## alumotantite (aluminum tantalate), (010) face, 5.6 Å thick film
PBEsol results
surface energy γ: 0.94 J/m2

## hexagonal NaSbSn(10-10) surface [No. 186], 3.7 Å thick film
PBE results
remark: doubtful: it includes the strain energy of another functional's geometry
surface energy γ: 0.38 J/m2

## tetragonal Ca3Cl2Cu2O4(101) surface [No. 139], 11.5 Å thick film
PBEsol results
remark: doubtful: it includes the strain energy of another functional's geometry
surface energy γ: 1.05 J/m2

## monoclinic Pb2S2SeSn(010) surface [No. 8], 8.5 Å thick film
SevenNet-0 (machine-learned potential) results
surface energy γ: 0.16 J/m2